First-principles data

| Formula | Symmetry | Case | Method | Remark | Result |
|---|---|---|---|---|---|
| Sc2SnO | Pnma, orthorhombic | - | r²SCAN | - | equilibrium crystal shape (ECS) elongation 1.19; flatness of the minimum-surface-energy crystal shape 1.16; relative area of the most exposed facet family in the Wulff construction 59 %; average surface energy of the equilibrium crystal shape 0.881 J m⁻²; formation energy E_f of 5 nm NPs -1.794 eV/atom; sphericity of the Wulff shape 0.87 |
| Mg7PtMo16O32 | P1, triclinic | - | r2SCAN+U | - | heat of formation -2.12 eV/atom |
| Ag2CdGeSe2S2 | C2 | - | r2SCAN+rVV10 | - | mean atomic volume 24.1 Å³/atom |
| Nb4NiSi | P4/mcc | (001) surface, no spin | r²SCAN | - | E_surf 2.68 J m⁻² |
| NiZnSb2 | P-3m1, trigonal | (02-21) facet, spin polarisation off | r²SCAN | - | E_surf 0.59 J m⁻² |
| Nb3O2Te4 | C2/m, monoclinic | - | r2SCAN+rVV10 | the magnetic order is undecided | net spin moment 0.00 μ_B/atom |
| Sc3Ir2In3 | P-62m, hexagonal | - | r²SCAN | - | rigidity modulus 49 GPa; Young's modulus E 129 GPa |
| Cs4Ca3F10 | I4/mmm, tetragonal | - | r²SCAN | - | energy of the self-trapped hole level above the valence band maximum 4.20 eV; E_ST(h⁺) 1.524 eV |
| BeZnGe2As4 | I-42m, tetragonal | Co atom occupying a Ge lattice site | the study of a defect (r2SCAN, against HSE06's band edges) | - | ΔE_f of the defect at midgap under optimal growth conditions for its formation 1.64 eV |
| Ag7SeS3 | Cm, monoclinic | - | r²SCAN | - | mean atomic volume 20.7 Å³/atom |
| Ba3TcO6 | C2/m, monoclinic | - | r²SCAN | - | heat of formation -2.51 eV/atom |
| ZrFe3 | P6_3/mmc, hexagonal | - | r²SCAN | - | mass density 7.48 g cm⁻³; E_compound − E_competing phases 273 meV/atom; cohesive energy per atom 4.80 eV/atom; Fermi-level density of states 0.66 per eV per atom |